Simulation summary

We ran transition-state theory on r2SCAN+rVV10 on isopropoxodimethylaluminium adsorbed on a full inhibitor layer of bis(dimethylamino)dimethylsilane (bound by SiMe2(NMe2)2 + H* → SiC4H12N* + C2H7N; 1.8 per nm²) on amorphous Al2O3 with 7.2 OH per 100 Å² of surface (in-plane cell area 1.11 nm², pressure of the gas 10 Pa) (remark: not checked against measurements; one patch of a glass that a learned potential made; the slab has a lower form; with estimated vibrations) and found that its log10(equilibrium coverage) of the molecularly adsorbed species at 250 °C, as a fraction of sites and with reactions neglected is 0.0.
We ran transition-state theory on HSE06-D3(BJ)//r2SCAN+rVV10 on tricarbonyl(trimethylenemethane)ruthenium adsorbed on a full inhibitor layer of acetic acid (bound by AcOH + OH* → C2H3O2* + H2O; 3.4 per nm²), less one molecule per cell, on amorphous SiO2 with 4.1 OH per 100 Å² of surface (in-plane cell area 1.45 nm², pressure of the gas 10 Pa) (remark: not checked against measurements; one patch of a glass that a learned potential made; the slab has a lower form; with estimated vibrations) and found that its log10(equilibrium coverage) of the molecularly adsorbed species at 250 °C, as a fraction of sites and with reactions neglected is -8.2.
When (cyclopentadienyl)trimethoxohafnium adsorbed on a full inhibitor layer of bis(dimethylamino)dimethylsilane (bound by SiMe2(NMe2)2 → SiC6H17N2* + ½ H2; 1.9 per nm²), less one molecule per cell, on Ru (0001), bare (in-plane cell area 1.57 nm², pressure of the gas 10 Pa) is calculated with transition-state theory on optB88-vdW//r2SCAN+rVV10 (remark: not checked against measurements; with estimated vibrations), the log10(equilibrium coverage) of the molecularly adsorbed species at 250 °C, as a fraction of sites and with reactions neglected is -5.3.
When tricarbonyl(trimethylenemethane)ruthenium adsorbed on a full inhibitor layer of 1,2,4-triazole (bound by triazole + NH2* → C2H2N3* + NH3; 3.4 per nm²), less one molecule per cell, on a-Si3N4 surface bearing 4.3 NH2 groups and 4.3 NH groups per nm² (in-plane cell area 1.16 nm², pressure of the gas 10 Pa) is calculated with transition-state theory on r2SCAN+rVV10 (remark: not checked against measurements; one patch of a glass that a learned potential made; the slab has a lower form; with estimated vibrations), the log10(equilibrium coverage) of the molecularly adsorbed species at 250 °C, as a fraction of sites and with reactions neglected is -6.6.
When (cyclopentadienyl)tris(dimethylamido)hafnium adsorbed on a full inhibitor layer of CF3COOH (bound by CF3COOH → C2O2F3* + ½ H2; 6.1 per nm²) on Cu (111), bare (in-plane cell area 1.48 nm², pressure of the gas 10 Pa) is calculated with transition-state theory on optB88-vdW//r2SCAN+rVV10 (remark: not checked against measurements; the adsorbed precursor is ionized, so this holds only at about one per cell; with estimated vibrations), the log10(equilibrium coverage) of the molecularly adsorbed species at 250 °C, as a fraction of sites and with reactions neglected is -3.1.
We ran transition-state theory on rev-vdW-DF2//r2SCAN+rVV10 on bis(diethylamino)silane adsorbed on a full inhibitor layer of (dimethylamino)trimethylsilane (bound by SiMe3(NMe2) → SiC5H14N* + ½ H2; 2.0 per nm²), less one molecule per cell, on Mo (110), bare (in-plane cell area 1.54 nm², pressure of the gas 10 Pa) (remark: not checked against measurements; with estimated vibrations) and found that its log10(equilibrium coverage) of the molecularly adsorbed species at 250 °C, as a fraction of sites and with reactions neglected is 0.0.
When HfCl4 adsorbed on a full inhibitor layer of butanethiol (bound by BuSH → C4H9* + S* + ½ H2; 2.7 per nm²), less one molecule per cell, on bare W(110) (1.48 nm² cell, gas at 10 Pa) is calculated with transition-state theory on rev-vdW-DF2//r2SCAN+rVV10 (remark: not checked against measurements; with estimated vibrations), the log10(equilibrium coverage) of the molecularly adsorbed species at 250 °C, as a fraction of sites and with reactions neglected is 0.0.
When MoO2Cl2 adsorbed on a full inhibitor layer of trimethoxy(phenyl)silane (bound by SiPh(OMe)3 → SiC8H11O2* + CH3O*; 1.1 per nm²), less one molecule per cell, on clean TiN(100) surface (in-plane cell area 1.78 nm², pressure of the gas 10 Pa) is calculated with transition-state theory on r2SCAN+rVV10 (remark: not checked against measurements; with estimated vibrations), the log10(equilibrium coverage) of the molecularly adsorbed species at 400 °C, as a fraction of sites and with reactions neglected is 0.0.
We ran transition-state theory on HSE06-D3(BJ)//r2SCAN+rVV10 on HfI4 adsorbed on a full inhibitor layer of butanethiol (bound by BuSH + OH* → C4H9S* + H2O; 3.3 per nm²) on amorphous HfO2 with 6.7 OH per 100 Å² of surface (in-plane cell area 1.19 nm², pressure of the gas 10 Pa) (remark: not checked against measurements; one patch of a glass that a learned potential made; with estimated vibrations) and found that its log10(equilibrium coverage) of the molecularly adsorbed species at 250 °C, as a fraction of sites and with reactions neglected is 0.0.
When H2 adsorbed on amorphous Ta2O5 substrate (OH density 4.7/nm²) after the Ru(EtCp)2 precursor chemisorbs on O-H* and loses one ligand as EtCpH to leave O-Ru(EtCp)* (in-plane cell area 1.27 nm², pressure of the gas 10 Pa) is calculated with transition-state theory on optB88-vdW//r2SCAN+rVV10 (remark: not checked against measurements; one patch of a glass that a learned potential made; the adsorbed molecule has a nearly broken bond; the slab has a lower form), the log10(equilibrium coverage) of the molecularly adsorbed species at 250 °C, as a fraction of sites and with reactions neglected is -7.4.